Simulation summary

Task: estimate the SCAN result for AgAuMgY (#139).
Answer: formation enthalpy -0.65 eV atom⁻¹

Task: estimate the hybrid DFT (HSE06) result for Cd2O3Sr (#65).
Answer: atomic volume 16.3 A^3/atom

Task: estimate the PET-OMat-S (machine-learned potential) result for Ge4Hf3Sb4Zr (#107) (at 4 GPa).
Answer: frequency of the lowest Γ-point optical mode (negative values denote imaginary frequencies) 80.30 cm⁻¹

Task: estimate the hybrid DFT (HSE06) result for orthorhombic indium vanadate.
Answer: calculated electronic band gap 4.71 eV

Q: What does DFT (PBEsol) give for α-Ta2C (P-3m1) (+0.8% biaxial strain in the (11-20) plane) (remark: without LO-TO splitting)?
A: The highest phonon wavenumber at q = 0 (without LO–TO splitting) is 667 cm⁻¹.

Q: What does hybrid DFT (HSE06) give for Cl5Cs2OSb (#107)?
A: The electron effective mass is 0.76 m0.

Task: estimate the DFT (r2SCAN) result for Cu2RhSc (#123) (remark: without LO-TO splitting).
Answer: highest phonon wavenumber at q = 0 (without LO–TO splitting) 258 cm⁻¹

Q: What does PBEsol+DMFT give for gamma titanium aluminide (+2.4% shear strain between [001] and [110])?
A: The maximum dynamically screened moment of a d shell in the paramagnetic state is 0.309 Bohr magnetons, the maximum equal-time d-shell moment is 1.662 Bohr magnetons and the effective mass enhancement is 1.304.